[r2SCAN+U] Na2NiRhF8 [Cmmm]: mean Ni spin magnetic moment including the spin polarization it induces = 2 Bohr magnetons, mean Rh spin magnetic moment including the spin polarization it induces = 1 Bohr magnetons